DFT results

r2SCAN gives the (010) surface of magnesium mercury zinc telluride (MgHgZnTe3) [Cm, no. 8] (6.7 Å thick layer) an ionization energy of 5.50 eV.

HISS gives the (0001) surface of Ta-W-Mo compound TaW2Mo2 [R-3m, no. 166] (13.7 Å thick layer) (remark: doubtful: it includes the strain energy of another functional's geometry) a surface energy per unit area of 3.63 J m-2.

HSE06 gives Bi_i^{0} in Pd-Sn-Bi compound PdSn6Bi2 [P31m, no. 157] (vs. pure elements, 27 atoms/cell) (remark: doubtful: it includes the strain energy of another functional's geometry) a defect formation enthalpy ΔHf of 1.07 eV.

PBEsol predicts that V_Ti^{0} in O3-sodium titanium disulfide [R-3m, no. 166] (vs. pure elements, 28 atoms/cell) has a defect formation enthalpy ΔHf of 3.37 eV.